{"formula": "GePN3(20-1) surface", "sg": "P21", "xc": "r2SCAN", "surface energy σ [J/m^2]": 1.52}